Computed values

Task: estimate the HSE06 on r²SCAN geometries result for an O atom (bonded to 1 In and 2 Ga; 3.46 Å from the defect) at interstitial H (charge -1; as a hydroxyl; nearest metals Ga at 2.4 Å, In at 2.5 Å, In at 2.8 Å, In at 3.2 Å and Zn at 3.3 Å) in amorphous InGaZnO$_4$ quenched at 3 K/ps (remark: such values missed their lab check; a learned potential made the glass; it may ionize in a larger cell; metals trap two of the electrons, and in HSE06 such forms are almost never as stable as charge +1; includes a lasting rearrangement of the glass).
Answer: oxygen-17 quadrupolar coupling C_Q 5.15 MHz